Computed values

* RhSbS (space group Pca21): r2SCAN shifted to the HSE06 gap refractive index at 589 nm (along a) 5.25, refractive index at 589 nm (along b) 5.22, refractive index at 589 nm (along c) 5.25
* LiTmSiO4 (space group Pnma): r2SCAN shifted to the HSE06 gap refractive index at 589 nm (along a) 1.72, refractive index at 589 nm (along b) 1.71, refractive index at 589 nm (along c) 1.70
* AgNiF6 (space group P2_1/c): r2SCAN+U shifted to the HSE06 gap refractive index at 589 nm (at 13° from c) 3.53, refractive index at 589 nm (along b) 3.65, refractive index at 589 nm (at 22° from a) 3.94
* MgI2 (space group R-3m): r2SCAN+rVV10 shifted to the HSE06 gap refractive index at 589 nm (across c) 2.12, refractive index at 589 nm (along c) 2.08
* CsPb(BF4)Br2 (space group P-4m2): r2SCAN shifted to the HSE06 gap with spin–orbit coupling refractive index at 589 nm (across c) 2.07, refractive index at 589 nm (along c) 1.68
* Al(NH3)2Br3 (space group C2/m): r2SCAN+rVV10 shifted to the HSE06 gap refractive index at 589 nm (at 7° from c) 1.72, refractive index at 589 nm (nearly perpendicular to the bc plane) 1.84, refractive index at 589 nm (along b) 1.86
* C6H6NO6PZn (space group P21/m): r2SCAN+rVV10 shifted to the HSE06 gap refractive index at 589 nm (along b) 1.54, refractive index at 589 nm (at 13° from a) 1.80, refractive index at 589 nm (at 12° from c) 1.85
* FeCr(PO4)2 (space group P2_1/m): r2SCAN+U shifted to the HSE06 gap refractive index at 589 nm (along b) 1.88, refractive index at 589 nm (at 41° from a) 1.90, refractive index at 589 nm (at 42° from c) 1.95
* KPN2 (space group I-42d): r2SCAN shifted to the HSE06 gap refractive index at 589 nm (across c) 2.00, refractive index at 589 nm (along c) 1.97
* RbBi (space group P2_1/c): r2SCAN shifted to the HSE06 gap with spin–orbit coupling refractive index at 589 nm (along b) 1.94, refractive index at 589 nm (at 19° from c) 2.74, refractive index at 589 nm (at 43° from a) 2.86
* C18H30Cl2O2P2PtS2 (space group P-1): r2SCAN+rVV10 shifted to the HSE06 gap refractive index at 589 nm (at 47° from a) 1.73, refractive index at 589 nm (at 38° from b) 1.90, refractive index at 589 nm (nearly perpendicular to the ab plane) 1.98
* Sc2InIO8 (space group Cmmm): r2SCAN shifted to the HSE06 gap refractive index at 589 nm (along a) 2.00, refractive index at 589 nm (along b) 1.92, refractive index at 589 nm (along c) 2.06
* NaLi2AsS4 (space group Pmn21): r2SCAN shifted to the HSE06 gap refractive index at 589 nm (along a) 2.14, refractive index at 589 nm (along b) 2.15, refractive index at 589 nm (along c) 2.13
* lizardite Mg3Si2O5(OH)4 (space group P6_3cm): r2SCAN+rVV10 shifted to the HSE06 gap refractive index at 589 nm (across c) 1.54, refractive index at 589 nm (along c) 1.57; vs measured: Mg3Si2O5(OH)4 (antigorite): refractive index = 1.57 (single crystal, at 589 nm, mean index)
* Er6IrI10 (space group P-1): r2SCAN+rVV10 shifted to the HSE06 gap refractive index at 589 nm (at 19° from a) 2.47, refractive index at 589 nm (at 35° from b) 2.73, refractive index at 589 nm (at 37° from c) 2.83
* Cs3NaMo2S8 (space group P-3m1): r2SCAN+rVV10 shifted to the HSE06 gap refractive index at 589 nm (across c) 2.57, refractive index at 589 nm (along c) 2.59
* AgS2 (space group C2/m): r2SCAN+rVV10 shifted to the HSE06 gap refractive index at 589 nm (along b) 1.43, refractive index at 589 nm (perpendicular to the ab plane) 2.90, refractive index at 589 nm (along a) 3.95
* Ba2SrPbSe4 (space group P2/m): r2SCAN shifted to the HSE06 gap with spin–orbit coupling refractive index at 589 nm (at 4° from a) 2.74, refractive index at 589 nm (nearly perpendicular to the ab plane) 2.77, refractive index at 589 nm (along b) 2.83
* LaPuNIBr2 (space group C2/m): r2SCAN+rVV10 shifted to the HSE06 gap refractive index at 589 nm (nearly perpendicular to the ab plane) 2.23, refractive index at 589 nm (at 8° from a) 2.28, refractive index at 589 nm (along b) 2.33
* K2LiPaO4 (space group P2/m): r2SCAN shifted to the HSE06 gap refractive index at 589 nm (at 51° from a) 1.72, refractive index at 589 nm (along b) 1.82, refractive index at 589 nm (at 35° from c) 1.85
* LaZn2PN4 (space group I-42m): r2SCAN shifted to the HSE06 gap refractive index at 589 nm (across c) 2.49, refractive index at 589 nm (along c) 2.39
* La3BeTiS7 (space group P63): r2SCAN shifted to the HSE06 gap refractive index at 589 nm (across c) 2.61, refractive index at 589 nm (along c) 1.25
* SrPuBr6 (space group R-3): r2SCAN+rVV10 shifted to the HSE06 gap refractive index at 589 nm (across c) 2.12, refractive index at 589 nm (along c) 2.34
* Cr(NH3)F3 (space group Aem2): r2SCAN+U+rVV10 shifted to the HSE06 gap refractive index at 589 nm (along a) 1.56, refractive index at 589 nm (along b) 1.56, refractive index at 589 nm (along c) 1.61